DFT results

RuHg3 [Pm-3m] | r²SCAN | volumetric mass density 15.66 g/cm3 | ΔE vs. competing phases 408 meV per atom | cohesive energy E$_c$ 1.51 eV atom⁻¹ | N(E$_F$) 0.28 per eV per atom